## ordered Cd0.5Zn0.5Cl2 (Pmn21, no. 31)
r²SCAN+rVV10 results
energy of formation: -1.4 eV/atom